Simulation summary

crystal; system; method; remark; result
freestanding polar orthorhombic (Pmn2_1) HfO2 (010) slab with 4 cation layers; hkl relative to a 3.4 Å × 5.1 Å × 3.8 Å cell, unpassivated; r²SCAN+rVV10; "the same calculation in HSE06 missed its lab check; the k-mesh can miss a band edge"; E_vac − E_VBM(bulk) averaged over both surfaces 8.41 eV
m-ZrO2 (011) slab in vacuum (P21/c, 8 cation layers); double-sided NH3 adsorption, 3 per side per 38 Å² cell; r²SCAN+rVV10; "not checked against measurements; sensitive to the arrangement of H; the k-mesh can miss a band edge"; "ionisation energy I (mean of top and bottom faces) 4.24 eV; electron affinity χ (two-surface average) 0.72 eV; computed electronic band gap (counting any surface states) 3.52 eV"